Calculated properties

gaseous Ga(allyl)2, name: bis(allyl)gallium / binary-encounter-Bethe (BEB) theory on G0W0 levels//ωB97X-D3(BJ) (remark: not checked against measurements) / total electron-impact ionization cross section at 50 eV: 19.3 Å² / total electron-impact ionization cross section at 70 eV: 20.1 Å² / total electron-impact ionization cross section at 100 eV: 19.3 Å² / total electron-impact ionization cross section at 200 eV: 15.3 Å² / total electron-impact ionization cross section at 500 eV: 9.10 Å² / total electron-impact ionization cross section at 1000 eV: 5.60 Å²
gaseous MoCp(CO)2(NO), name: dicarbonyl(cyclopentadienyl)(nitrosyl)molybdenum / binary-encounter-Bethe (BEB) theory on G0W0 levels//ωB97X-D3(BJ) (remark: not checked against measurements) / total electron-impact ionization cross section at 50 eV: 24.8 Å² / total electron-impact ionization cross section at 70 eV: 26.6 Å² / total electron-impact ionization cross section at 100 eV: 26.3 Å² / total electron-impact ionization cross section at 200 eV: 21.4 Å² / total electron-impact ionization cross section at 500 eV: 12.9 Å² / total electron-impact ionization cross section at 1000 eV: 7.89 Å²
gaseous Ir(NH2), name: amidoiridium / binary-encounter-Bethe (BEB) theory on G0W0 levels//ωB97X-D3(BJ) (remark: not checked against measurements) / total electron-impact ionization cross section at 50 eV: 10.9 Å² / total electron-impact ionization cross section at 70 eV: 11.2 Å² / total electron-impact ionization cross section at 100 eV: 10.7 Å² / total electron-impact ionization cross section at 200 eV: 8.41 Å² / total electron-impact ionization cross section at 500 eV: 4.94 Å² / total electron-impact ionization cross section at 1000 eV: 2.99 Å²
gaseous HfBr, name: hafnium monobromide / binary-encounter-Bethe (BEB) theory on G0W0 levels//ωB97X-D3(BJ) (remark: not checked against measurements) / total electron-impact ionization cross section at 50 eV: 11.1 Å² / total electron-impact ionization cross section at 70 eV: 10.7 Å² / total electron-impact ionization cross section at 100 eV: 9.78 Å² / total electron-impact ionization cross section at 200 eV: 7.14 Å² / total electron-impact ionization cross section at 500 eV: 3.95 Å² / total electron-impact ionization cross section at 1000 eV: 2.34 Å²
gaseous MoCpCl(CO)3, name: tricarbonylchloro(cyclopentadienyl)molybdenum / binary-encounter-Bethe (BEB) theory on G0W0 levels//ωB97X-D3(BJ) (remark: not checked against measurements) / total electron-impact ionization cross section at 50 eV: 28.0 Å² / total electron-impact ionization cross section at 70 eV: 29.9 Å² / total electron-impact ionization cross section at 100 eV: 29.3 Å² / total electron-impact ionization cross section at 200 eV: 23.7 Å² / total electron-impact ionization cross section at 500 eV: 14.1 Å² / total electron-impact ionization cross section at 1000 eV: 8.60 Å²
gaseous ScMe2, name: dimethylscandium / binary-encounter-Bethe (BEB) theory on G0W0 levels//ωB97X-D3(BJ) (remark: not checked against measurements) / total electron-impact ionization cross section at 50 eV: 11.9 Å² / total electron-impact ionization cross section at 70 eV: 12.2 Å² / total electron-impact ionization cross section at 100 eV: 11.5 Å² / total electron-impact ionization cross section at 200 eV: 8.86 Å² / total electron-impact ionization cross section at 500 eV: 5.09 Å² / total electron-impact ionization cross section at 1000 eV: 3.06 Å²
gaseous Ru(C6H6)(C4H6), name: (benzene)(butadiene)ruthenium / binary-encounter-Bethe (BEB) theory on G0W0 levels//ωB97X-D3(BJ) (remark: not checked against measurements) / total electron-impact ionization cross section at 50 eV: 32.4 Å² / total electron-impact ionization cross section at 70 eV: 33.7 Å² / total electron-impact ionization cross section at 100 eV: 32.4 Å² / total electron-impact ionization cross section at 200 eV: 25.4 Å² / total electron-impact ionization cross section at 500 eV: 14.8 Å² / total electron-impact ionization cross section at 1000 eV: 8.95 Å²
gaseous Ti(NEt2)4, name: tetrakis(diethylamido)titanium / binary-encounter-Bethe (BEB) theory on Hartree-Fock orbitals with an ωB97M-V threshold (remark: not checked against measurements) / total electron-impact ionization cross section at 50 eV: 51.8 Å² / total electron-impact ionization cross section at 70 eV: 55.4 Å² / total electron-impact ionization cross section at 100 eV: 54.2 Å² / total electron-impact ionization cross section at 200 eV: 43.2 Å² / total electron-impact ionization cross section at 500 eV: 25.4 Å² / total electron-impact ionization cross section at 1000 eV: 15.4 Å²
gaseous Ir(dmae)2, name: bis(2-dimethylaminoethoxo)iridium / binary-encounter-Bethe (BEB) theory on G0W0 levels//ωB97X-D3(BJ) (remark: not checked against measurements) / total electron-impact ionization cross section at 50 eV: 40.8 Å² / total electron-impact ionization cross section at 70 eV: 42.8 Å² / total electron-impact ionization cross section at 100 eV: 41.6 Å² / total electron-impact ionization cross section at 200 eV: 33.1 Å² / total electron-impact ionization cross section at 500 eV: 19.5 Å² / total electron-impact ionization cross section at 1000 eV: 11.8 Å²
gaseous Nb(O)H, name: hydridooxoniobium / binary-encounter-Bethe (BEB) theory on G0W0 levels//ωB97X-D3(BJ) (remark: not checked against measurements) / total electron-impact ionization cross section at 50 eV: 7.76 Å² / total electron-impact ionization cross section at 70 eV: 8.01 Å² / total electron-impact ionization cross section at 100 eV: 7.72 Å² / total electron-impact ionization cross section at 200 eV: 6.14 Å² / total electron-impact ionization cross section at 500 eV: 3.63 Å² / total electron-impact ionization cross section at 1000 eV: 2.21 Å²
gaseous InMe, name: methylindium / binary-encounter-Bethe (BEB) theory on G0W0 levels//ωB97X-D3(BJ) (remark: not checked against measurements) / total electron-impact ionization cross section at 50 eV: 8.21 Å² / total electron-impact ionization cross section at 70 eV: 8.44 Å² / total electron-impact ionization cross section at 100 eV: 8.09 Å² / total electron-impact ionization cross section at 200 eV: 6.44 Å² / total electron-impact ionization cross section at 500 eV: 3.88 Å² / total electron-impact ionization cross section at 1000 eV: 2.39 Å²
gaseous MoO2(NH2)(iPr-amd), name: amido(N,N'-diisopropylacetamidinato)dioxomolybdenum / binary-encounter-Bethe (BEB) theory on Hartree-Fock orbitals with an ωB97M-V threshold (remark: not checked against measurements) / total electron-impact ionization cross section at 50 eV: 29.0 Å² / total electron-impact ionization cross section at 70 eV: 31.7 Å² / total electron-impact ionization cross section at 100 eV: 31.6 Å² / total electron-impact ionization cross section at 200 eV: 25.9 Å² / total electron-impact ionization cross section at 500 eV: 15.6 Å² / total electron-impact ionization cross section at 1000 eV: 9.53 Å²